First-principles data

Mg5TiPd6 (Cmmm) was studied in r²SCAN, where its C11 equals 186 GPa, its C12 equals 46.6 GPa, its C13 equals 104 GPa, its C22 equals 176 GPa, its C23 equals 105 GPa and its C33 equals 121 GPa.
Within r²SCAN, monoclinic CuHf4Si4 (#12) is found to have a C44 of 128 GPa, a C55 of 94.4 GPa, a C66 of 102 GPa, a C15 of -0.7 GPa, a C25 of -1.8 GPa and a C35 of 16.6 GPa.
triclinic SrFeC2O6 (#2) was studied in r2SCAN+U, where its C24 equals 17.7 GPa, its C25 equals -9.7 GPa, its C26 equals 3.8 GPa, its C34 equals -1.9 GPa, its C35 equals 0.7 GPa and its C36 equals 2.4 GPa.
Within r2SCAN+U, BaMn(SO4)2 (R-3) is found to have a C11 of 111 GPa, a C12 of 37.1 GPa, a C13 of 41.6 GPa, a C33 of 67.9 GPa, a C44 of 39.2 GPa and a C14 of 12.4 GPa.
Within r²SCAN, LaMg10Pd2 (Fmmm) is found to have a C44 of 40.4 GPa, a C55 of 28.1 GPa and a C66 of 10.7 GPa.
Cs2CoF6 (Fm-3m) was studied in r2SCAN+U, where its C11 equals 28.1 GPa, its C12 equals 14.9 GPa and its C44 equals 7.7 GPa.
tetragonal Ir4SrSi3 (#123) was studied in r²SCAN, where its C11 equals 291 GPa, its C12 equals 147 GPa, its C13 equals 68.3 GPa, its C33 equals 172 GPa, its C44 equals 68.7 GPa and its C66 equals 155 GPa.
triclinic GaAuTe3 (#2) was studied in r2SCAN+rVV10, where its C11 equals 40.7 GPa, its C12 equals 13.8 GPa, its C13 equals 7.4 GPa, its C22 equals 65.0 GPa, its C23 equals 32.5 GPa and its C33 equals 46.6 GPa.
La3Pd7Au2 (R-3m) was studied in r²SCAN, where its C11 equals 181 GPa, its C12 equals 107 GPa, its C13 equals 83.7 GPa, its C33 equals 193 GPa, its C44 equals 25.3 GPa and its C14 equals 10.1 GPa.
Within r²SCAN, orthorhombic Sn4PtRhSr2 (#38) is found to have a C11 of 100 GPa, a C12 of 74.5 GPa, a C13 of 33.0 GPa, a C22 of 125 GPa, a C23 of 39.4 GPa and a C33 of 74.3 GPa.
Within r²SCAN, tetragonal MoV5Si2 (#115) is found to have a C11 of 363 GPa, a C12 of 143 GPa, a C13 of 150 GPa, a C33 of 348 GPa, a C44 of 94.6 GPa and a C66 of 105 GPa.
Within r2SCAN+rVV10, triclinic YbH6S4O16 (#2) is found to have a C11 of 24.4 GPa, a C12 of 23.7 GPa, a C13 of 10.4 GPa, a C22 of 57.1 GPa, a C23 of 12.5 GPa and a C33 of 21.8 GPa.